DFT results

Compound & Symmetry & System & Method & Minimum plasma energy over polarizations [eV] & Intermediate-to-maximum principal plasma frequency ratio & Optical reflectance for 633 nm light [%] & Localized surface plasmon resonance quality factor −ε1/ε2 at 633 nm & Color coordinate L* & a* (+ red, − green) \\
\hline
InTaSe2 & P-6m2 & wavelength: 633, thickness: 10 & r²SCAN+rVV10 & 2.94 & 1 & 45 & 0.00 & 68 & 5 \\